DFT results

Calculations on C8H4MnO4 [P2/c, monoclinic] with r²SCAN+rVV10 shifted to the HSE06 gap yield an E_onset (direct absorption, α = 1/μm) of 3.50 eV, a calculated absorption edge offset above Eg of 0.02 eV, an E_onset (direct absorption, α = 10/μm) of 3.63 eV, a direct contribution to the absorption coefficient at 589 nm of 0.00 per μm and an ideal solar cell efficiency η (thickness L = 0.5 μm, direct absorption) of 1.2 %.

Calculations on MgP4O11 [Cmce, orthorhombic] with r²SCAN shifted to the HSE06 gap yield an E_onset (direct absorption, α = 1/μm) of 8.30 eV, a calculated absorption edge offset above Eg of 0.99 eV, an E_onset (direct absorption, α = 10/μm) of 9.25 eV, a direct contribution to the absorption coefficient at 589 nm of 0.00 per μm and an ideal solar cell efficiency η (thickness L = 0.5 μm, direct absorption) of 0.0 %.

Calculations on Ca3B2N4 [Cmce] with r²SCAN shifted to the HSE06 gap yield an E_onset (direct absorption, α = 1/μm) of 4.46 eV, a calculated absorption edge offset above Eg of 0.81 eV, an E_onset (direct absorption, α = 10/μm) of 4.98 eV, a direct contribution to the absorption coefficient at 589 nm of 0.00 per μm and an ideal solar cell efficiency η (thickness L = 0.5 μm, direct absorption) of 0.0 %.

With r²SCAN shifted to the HSE06 gap, we obtain for BaSrYSbO6 [P222, orthorhombic] an E_onset (direct absorption, α = 1/μm) of 6.16 eV, a calculated absorption edge offset above Eg of 0.56 eV, an E_onset (direct absorption, α = 10/μm) of 6.63 eV, a direct contribution to the absorption coefficient at 589 nm of 0.00 per μm and an ideal solar cell efficiency η (thickness L = 0.5 μm, direct absorption) of 0.0 %.

With r²SCAN+rVV10 shifted to the HSE06 gap, we obtain for CeI2F [P63/mmc, hexagonal] an E_onset (direct absorption, α = 1/μm) of 3.57 eV, a calculated absorption edge offset above Eg of 0.00 eV, an E_onset (direct absorption, α = 10/μm) of 5.42 eV, a direct contribution to the absorption coefficient at 589 nm of 0.00 per μm and an ideal solar cell efficiency η (thickness L = 0.5 μm, direct absorption) of 0.5 %.

With r²SCAN shifted to the HSE06 gap+SOC, we obtain for ZnPt(NH3)4(C2O4)2·4H2O [Immm, orthorhombic] an E_onset (direct absorption, α = 1/μm) of 4.57 eV, a calculated absorption edge offset above Eg of 0.18 eV, an E_onset (direct absorption, α = 10/μm) of 6.54 eV, a direct contribution to the absorption coefficient at 589 nm of 0.00 per μm and an ideal solar cell efficiency η (thickness L = 0.5 μm, direct absorption) of 0.0 %.

Calculations on C16H26Cl2N2O16 [P-1, triclinic] with r²SCAN+rVV10 shifted to the HSE06 gap yield an E_onset (direct absorption, α = 1/μm) of 3.97 eV, a calculated absorption edge offset above Eg of 0.08 eV, an E_onset (direct absorption, α = 10/μm) of 4.29 eV, a direct contribution to the absorption coefficient at 589 nm of 0.00 per μm and an ideal solar cell efficiency η (thickness L = 0.5 μm, direct absorption) of 0.0 %.

Calculations on Ba3Ta2S8 [R-3m, rhombohedral] with r²SCAN+rVV10 shifted to the HSE06 gap yield an E_onset (direct absorption, α = 1/μm) of 3.37 eV, a calculated absorption edge offset above Eg of 0.27 eV, an E_onset (direct absorption, α = 10/μm) of 3.50 eV, a direct contribution to the absorption coefficient at 589 nm of 0.00 per μm and an ideal solar cell efficiency η (thickness L = 0.5 μm, direct absorption) of 1.7 %.

With r²SCAN shifted to the HSE06 gap, we obtain for SrTi(AsO4)2 [P-3, trigonal] an E_onset (direct absorption, α = 1/μm) of 4.52 eV, a calculated absorption edge offset above Eg of 0.21 eV, an E_onset (direct absorption, α = 10/μm) of 4.81 eV, a direct contribution to the absorption coefficient at 589 nm of 0.00 per μm and an ideal solar cell efficiency η (thickness L = 0.5 μm, direct absorption) of 0.0 %.

With r²SCAN shifted to the HSE06 gap, we obtain for K4Cu3(HAsO4)2(AsO4)2 [P21/c, monoclinic] an E_onset (direct absorption, α = 1/μm) of 4.20 eV, a calculated absorption edge offset above Eg of 0.04 eV, an E_onset (direct absorption, α = 10/μm) of 4.21 eV, a direct contribution to the absorption coefficient at 589 nm of 0.00 per μm and an ideal solar cell efficiency η (thickness L = 0.5 μm, direct absorption) of 0.0 %.

Calculations on Na4CeO4 [C2/m] with r²SCAN shifted to the HSE06 gap yield an E_onset (direct absorption, α = 1/μm) of 4.02 eV, a calculated absorption edge offset above Eg of 0.20 eV, an E_onset (direct absorption, α = 10/μm) of 4.33 eV, a direct contribution to the absorption coefficient at 589 nm of 0.00 per μm and an ideal solar cell efficiency η (thickness L = 0.5 μm, direct absorption) of 0.1 %.

With r²SCAN shifted to the HSE06 gap, we obtain for Cs2ReH9 [P-62m, hexagonal] an E_onset (direct absorption, α = 1/μm) of 6.09 eV, a calculated absorption edge offset above Eg of 0.18 eV, an E_onset (direct absorption, α = 10/μm) of 6.29 eV, a direct contribution to the absorption coefficient at 589 nm of 0.00 per μm and an ideal solar cell efficiency η (thickness L = 0.5 μm, direct absorption) of 0.0 %.

Calculations on Ca3SiN3F [C2/c, monoclinic] with r²SCAN shifted to the HSE06 gap yield an E_onset (direct absorption, α = 1/μm) of 4.07 eV, a calculated absorption edge offset above Eg of 0.43 eV, an E_onset (direct absorption, α = 10/μm) of 4.50 eV, a direct contribution to the absorption coefficient at 589 nm of 0.00 per μm and an ideal solar cell efficiency η (thickness L = 0.5 μm, direct absorption) of 0.0 %.

With r²SCAN shifted to the HSE06 gap, we obtain for Ba2UO3N [Immm, orthorhombic] an E_onset (direct absorption, α = 1/μm) of 3.69 eV, a calculated absorption edge offset above Eg of 0.52 eV, an E_onset (direct absorption, α = 10/μm) of 5.09 eV, a direct contribution to the absorption coefficient at 589 nm of 0.00 per μm and an ideal solar cell efficiency η (thickness L = 0.5 μm, direct absorption) of 0.7 %.

With r²SCAN shifted to the HSE06 gap, we obtain for NaCoIO6 [P312, trigonal] an E_onset (direct absorption, α = 1/μm) of 2.97 eV, a calculated absorption edge offset above Eg of 0.02 eV, an E_onset (direct absorption, α = 10/μm) of 3.42 eV, a direct contribution to the absorption coefficient at 589 nm of 0.00 per μm and an ideal solar cell efficiency η (thickness L = 0.5 μm, direct absorption) of 4.7 %.

With r²SCAN+rVV10 shifted to the HSE06 gap, we obtain for C5H8N10 [P21] an E_onset (direct absorption, α = 1/μm) of 4.64 eV, a calculated absorption edge offset above Eg of 0.01 eV, an E_onset (direct absorption, α = 10/μm) of 5.21 eV, a direct contribution to the absorption coefficient at 589 nm of 0.00 per μm and an ideal solar cell efficiency η (thickness L = 0.5 μm, direct absorption) of 0.0 %.